RPBE gives the (110) surface of CsCl-type LaIn in Pm-3m (remark: on (110), next to La) an Ea(H2(g) dissociative adsorption, RPBE) of 0.034 eV and a DFT-RPBE transition state energy for dissociative chemisorption of H2 of 0.03 eV.